Simulation summary

According to HSE06, CsCuSe (space group Cmcm) has a unit-cell parameter a of 5.521 angstrom, a unit cell dimension b of 15.61 angstrom, a cell length c of 5.268 angstrom, a ρ of 4.030 g cm⁻³, an average distance from each atom to its closest neighbor of 2.743 angstrom and a min. internuclear distance of 2.280 angstrom.